First-principles data

- cubic V₂MoFe [Fm-3m]: HSE06 Poisson's ratio from the Hill-averaged bulk and shear moduli 0.282, polycrystalline longitudinal elastic wave velocity v_l 7.103 km/s, v_t (polycrystal) 3.914 km/s, Debye temperature Θ_D from the average sound velocity 556.5 K
- cubic ordered RbZn₀.₅Hg₀.₅F₃ [Fm-3m]: LDA Poisson's ratio from the Hill-averaged bulk and shear moduli 0.365, polycrystalline longitudinal elastic wave velocity v_l 4.364 km/s, v_t (polycrystal) 2.014 km/s, Debye temperature Θ_D from the average sound velocity 272.4 K
- orthorhombic Mn₂FePb₃ [Cmmm]: GGA-PBEsol Poisson's ratio from the Hill-averaged bulk and shear moduli 0.255, polycrystalline longitudinal elastic wave velocity v_l 3.762 km/s, v_t (polycrystal) 2.159 km/s, Debye temperature Θ_D from the average sound velocity 266.6 K
- cubic Ca₂C [Fm-3m]: vdW-DF-cx Poisson's ratio from the Hill-averaged bulk and shear moduli 0.279, polycrystalline longitudinal elastic wave velocity v_l 6.213 km/s, v_t (polycrystal) 3.440 km/s, Debye temperature Θ_D from the average sound velocity 419.1 K
- La6C2InSb [Fm-3m]: r²SCAN Poisson's ratio from the Hill-averaged bulk and shear moduli 0.227, polycrystalline longitudinal elastic wave velocity v_l 4.355 km/s, v_t (polycrystal) 2.589 km/s, Debye temperature Θ_D from the average sound velocity 279.6 K
- cubic LiNbRuSi [F-43m]: GGA-PBEsol Poisson's ratio from the Hill-averaged bulk and shear moduli 0.288, polycrystalline longitudinal elastic wave velocity v_l 6.725 km/s, v_t (polycrystal) 3.671 km/s, Debye temperature Θ_D from the average sound velocity 513.1 K
- cubic NaAc₂FeO₆ [Fm-3m]: GGA-PBEsol (remark: not the ground state) Poisson's ratio from the Hill-averaged bulk and shear moduli 0.290, polycrystalline longitudinal elastic wave velocity v_l 5.378 km/s, v_t (polycrystal) 2.927 km/s, Debye temperature Θ_D from the average sound velocity 421.6 K
- zinc-blende strontium oxide: AM05 (remark: doubtful) Poisson's ratio from the Hill-averaged bulk and shear moduli 0.388, polycrystalline longitudinal elastic wave velocity v_l 4.575 km/s [measured: SrO (Fm-3m): longitudinal speed of sound 5.761 km/s (240 K, Hill average of single-crystal elastic constants); SrO (rock salt, Fm-3m): Poisson's ratio 0.212 (single crystal, 300 K, Hill average from single-crystal constants, ultrasonic pulse)]
- cubic nickel germanide (NiGe) [P2₁3]: GGA-PBEsol Poisson's ratio from the Hill-averaged bulk and shear moduli 0.384, polycrystalline longitudinal elastic wave velocity v_l 4.917 km/s, v_t (polycrystal) 2.134 km/s, Debye temperature Θ_D from the average sound velocity 308.0 K
- cubic NbRu₄Al [F-43m]: r²SCAN Poisson's ratio from the Hill-averaged bulk and shear moduli 0.410, polycrystalline longitudinal elastic wave velocity v_l 5.735 km/s, v_t (polycrystal) 2.240 km/s, Debye temperature Θ_D from the average sound velocity 305.8 K
- rhombohedral SrPdCl₆ [R-3]: GGA-PBEsol (remark: doubtful: two programs disagree under PBEsol) Poisson's ratio from the Hill-averaged bulk and shear moduli 0.347, polycrystalline longitudinal elastic wave velocity v_l 3.371 km/s
- cubic Lu₃GaO [Pm-3m]: r²SCAN Poisson's ratio from the Hill-averaged bulk and shear moduli 0.285, polycrystalline longitudinal elastic wave velocity v_l 3.927 km/s, v_t (polycrystal) 2.152 km/s, Debye temperature Θ_D from the average sound velocity 268.1 K
- cubic Ba₂UCuS₆ [Fm-3m]: GGA-PBEsol Poisson's ratio from the Hill-averaged bulk and shear moduli 0.431
- cubic Li₃BiO₄ [I-43m], on the lattice of Li3NbO4: GGA-PBEsol Poisson's ratio from the Hill-averaged bulk and shear moduli 0.302, polycrystalline longitudinal elastic wave velocity v_l 5.680 km/s, v_t (polycrystal) 3.024 km/s, Debye temperature Θ_D from the average sound velocity 480.2 K
- TaMoCo [I4mm]: GGA-PBEsol Poisson's ratio from the Hill-averaged bulk and shear moduli 0.404
- cubic Cu₃AsSe₄ [P-43m]: GGA-PBEsol Poisson's ratio from the Hill-averaged bulk and shear moduli 0.372, polycrystalline longitudinal elastic wave velocity v_l 4.181 km/s, v_t (polycrystal) 1.888 km/s, Debye temperature Θ_D from the average sound velocity 229.2 K [measured: Cu3AsSe4 (I-42m): longitudinal speed of sound 3.5 km/s (298 K, ultrasound), transverse speed of sound 2.1 km/s (298 K, ultrasound); Cu3AsSe4 (sphalerite, F-43m): Debye temperature 169 K]
- cubic V₃IrN [Pm-3m]: GGA-PBEsol Poisson's ratio from the Hill-averaged bulk and shear moduli 0.298, polycrystalline longitudinal elastic wave velocity v_l 6.747 km/s, v_t (polycrystal) 3.618 km/s, Debye temperature Θ_D from the average sound velocity 531.2 K
- tetragonal Lu₂ScO₂ [I4/mmm], on the lattice of Lu2BiO2: GGA-PBEsol Poisson's ratio from the Hill-averaged bulk and shear moduli 0.267, polycrystalline longitudinal elastic wave velocity v_l 3.446 km/s, v_t (polycrystal) 1.944 km/s, Debye temperature Θ_D from the average sound velocity 243.1 K
- cubic LuCu₆S₈ [Fm-3m]: r²SCAN Poisson's ratio from the Hill-averaged bulk and shear moduli 0.389, polycrystalline longitudinal elastic wave velocity v_l 4.814 km/s, v_t (polycrystal) 2.049 km/s, Debye temperature Θ_D from the average sound velocity 245.1 K
- trigonal Sn₃SeTe₂ [P-3m1]: rev-vdW-DF2 Poisson's ratio from the Hill-averaged bulk and shear moduli 0.241, polycrystalline longitudinal elastic wave velocity v_l 3.648 km/s, v_t (polycrystal) 2.129 km/s, Debye temperature Θ_D from the average sound velocity 224.9 K
- rock-salt yttrium phosphide: LDA Poisson's ratio from the Hill-averaged bulk and shear moduli 0.227, polycrystalline longitudinal elastic wave velocity v_l 6.318 km/s, v_t (polycrystal) 3.754 km/s, Debye temperature Θ_D from the average sound velocity 445.3 K
- cubic perovskite BaMoO₃ [Pm-3m]: r²SCAN Poisson's ratio from the Hill-averaged bulk and shear moduli 0.277, polycrystalline longitudinal elastic wave velocity v_l 6.822 km/s, v_t (polycrystal) 3.788 km/s, Debye temperature Θ_D from the average sound velocity 531.8 K
- cubic TaMo [Fd-3m]: LDA Poisson's ratio from the Hill-averaged bulk and shear moduli 0.360, polycrystalline longitudinal elastic wave velocity v_l 5.040 km/s, v_t (polycrystal) 2.355 km/s, Debye temperature Θ_D from the average sound velocity 312.9 K
- Fe3InCd2 [P4/mmm]: GGA-PBEsol Poisson's ratio from the Hill-averaged bulk and shear moduli 0.322, polycrystalline longitudinal elastic wave velocity v_l 4.405 km/s, v_t (polycrystal) 2.256 km/s, Debye temperature Θ_D from the average sound velocity 302.3 K
- W3Pb [Pm-3n], on the lattice of W3Ge: GGA-PBEsol Poisson's ratio from the Hill-averaged bulk and shear moduli 0.341, polycrystalline longitudinal elastic wave velocity v_l 5.361 km/s, v_t (polycrystal) 2.635 km/s, Debye temperature Θ_D from the average sound velocity 356.1 K
- Ti7AlN2 [Fm-3m]: r²SCAN Poisson's ratio from the Hill-averaged bulk and shear moduli 0.305, polycrystalline longitudinal elastic wave velocity v_l 7.743 km/s, v_t (polycrystal) 4.098 km/s, Debye temperature Θ_D from the average sound velocity 563.6 K
- cubic MgTiIrAl [F-43m]: vdW-DF-cx Poisson's ratio from the Hill-averaged bulk and shear moduli 0.287, polycrystalline longitudinal elastic wave velocity v_l 5.729 km/s, v_t (polycrystal) 3.133 km/s, Debye temperature Θ_D from the average sound velocity 421.4 K
- CaCdCu4O6 [P21/m]: r²SCAN Poisson's ratio from the Hill-averaged bulk and shear moduli 0.316, polycrystalline longitudinal elastic wave velocity v_l 4.692 km/s, v_t (polycrystal) 2.432 km/s, Debye temperature Θ_D from the average sound velocity 354.0 K
- cubic Mg₂Pd₆B [Fm-3m]: GGA-PBEsol Poisson's ratio from the Hill-averaged bulk and shear moduli 0.339, polycrystalline longitudinal elastic wave velocity v_l 5.122 km/s, v_t (polycrystal) 2.528 km/s, Debye temperature Θ_D from the average sound velocity 348.3 K
- cubic SrSiS₃ [Pm-3m]: r²SCAN Poisson's ratio from the Hill-averaged bulk and shear moduli 0.263, polycrystalline longitudinal elastic wave velocity v_l 6.132 km/s, v_t (polycrystal) 3.475 km/s, Debye temperature Θ_D from the average sound velocity 422.6 K
- monoclinic Hg₃Bi₃Te₅Se [Cm]: PET-OMAD-S (machine-learned potential) Poisson's ratio from the Hill-averaged bulk and shear moduli 0.389, polycrystalline longitudinal elastic wave velocity v_l 2.552 km/s, v_t (polycrystal) 1.087 km/s, Debye temperature Θ_D from the average sound velocity 118.3 K
- cubic Hf₃TaC₄ [Pm-3m]: GGA-PBEsol Poisson's ratio from the Hill-averaged bulk and shear moduli 0.201, polycrystalline longitudinal elastic wave velocity v_l 6.421 km/s, v_t (polycrystal) 3.927 km/s, Debye temperature Θ_D from the average sound velocity 566.2 K